DFT results

tetragonal F₂Sn ((001) plane strained biaxially by -1%) was studied in PBE0@PBE, where its computed direct band gap equals 5.534 eV. Within r2SCAN, F₂Mn (#136) (fixed NiF₂ cell) is found to have a largest local spin magnetic moment μ_spin of 4.079 μ_B. When unstrained F2Mn (rutile, P42/mnm) is measured, the ordered moment is 5 μB (for Mn). Within LDA, Cu₃Ni (#221) (remark: without LO-TO splitting) is found to have a top zone-centre optical mode of 294 cm^-1. Within SevenNet-l3i5 (machine-learned potential), Al₂NiRu (#123) is found to have an incompressibility of 173 GPa. Within PBEsol, BLiSe₄Si (#82) is found to have a formation energy of -0.50 eV/atom. MgSnO3 (Pm-3m) was studied in LDA, where its computed energy band gap equals 0.98 eV. In the lab, MgSnO3 (phase not stated) shows an optical gap of 3.38 eV (film, direct allowed, spray-deposited from 1:1 Mg:Sn solution, annealed at 500 C, Tauc plot). Al₃As₂Sb (#156) (+1.5% (101̄0) biaxial strain, out-of-plane dimension fixed) was studied in r2SCAN (remark: without LO-TO splitting), where its top zone-centre optical mode equals 360 cm^-1. ordered Ba₀.₅Sr₀.₅Hf₀.₅Ti₀.₅O₃ (#47) was studied in PBE, where its computed direct band gap equals 2.446 eV. Within rev-vdW-DF2, Mo₃NbS₆Se₆W₂ (#189) (uniaxial strain ε = -3% along [0001]) (remark: doubtful) is found to have a density of states within about 0.4 eV of the Fermi energy of 0.187 states/eV per atom. Within PBEsol, ordered Sn₀.₂₅Ge₀.₂₅Si₀.₅O₂ (#1) ((001) plane strained biaxially by -2.4%) is found to have a lattice parameter a of 4.916 angstrom, a b of 4.920 angstrom, a c-axis lattice parameter of 7.347 angstrom, a density of 3.509 g/cm3, an average nearest-neighbor distance of 1.685 angstrom and a minimum distance from O to its nearest neighbors of 1.620 angstrom. Within PBEsol, S₄Se₂Zr₃ (#2) is found to have a computed direct band gap of 1.104 eV. ScInN2 (P4/mmm) (-0.5% uniaxial strain along [100]) was studied in PBEsol, where its computed direct band gap equals 0.877 eV. Within LDA, CoHf₂PtSi₄ (#6) is found to have a lattice parameter a of 5.998 angstrom, a b of 2.967 angstrom, a c-axis lattice parameter of 6.722 angstrom, a density of 10.04 g/cm3, an average nearest-neighbor distance of 2.437 angstrom and a β (conventional cell) of 90.40 °. Sr2HfSnO6 (P4/mmm) (at 5 GPa) was studied in BLYP, where its cell volume per atom equals 14.0 Å^3/atom. Within PBEsol, MgPb₄S₄Se (#8) is found to have an average electron effective mass of 0.22 m0. In₂S₂Se (#9) was studied in PBEsol, where its cell volume per atom equals 23.0 Å^3/atom. Within rigid-ion Morse (force field), Al₂BaO₆Ti (#123) is found to have a second-order elastic constant C11 of 176.0 GPa, a second-order elastic constant C12 of 243.9 GPa, a second-order elastic constant C13 of 128.2 GPa, a second-order elastic constant C33 of 298.9 GPa and a second-order elastic constant C44 of 6.05 GPa. Within MACE-MPA-0 (machine-learned potential), ordered Sn₀.₅Ge₀.₅Te (#166) is found to have a cell volume per atom of 29.8 Å^3/atom. SScSeTl (#160) was studied in PBEsol, where its cell volume per atom equals 23.6 Å^3/atom. O₂SeSnTi (#25) was studied in PBEsol, where its lattice parameter a equals 3.678 angstrom, its b equals 5.081 angstrom, its c-axis lattice parameter equals 4.592 angstrom, its density equals 5.370 g/cm3, its average nearest-neighbor distance equals 2.125 angstrom and its minimum distance from Se to its nearest neighbors equals 2.576 angstrom. Within PBEsol, Pb2HfTiO6 (P4mm) (remark: doubtful) is found to have an average electron effective mass of 0.96 m0. NbMo3C2N2 (Pm) (-2.4% biaxial strain in the (010) plane) was studied in optB88-vdW, where its density of states within about 0.2 eV of the Fermi energy equals 0.304 states/eV per atom. AlCdClS₂ (#10) was studied in MACE-MPA-0 (machine-learned potential), where its formation energy equals -0.78 eV/atom. Co₅Ru₃ (#187) was studied in PET-OMat-S (machine-learned potential), where its formation energy equals 0.12 eV/atom.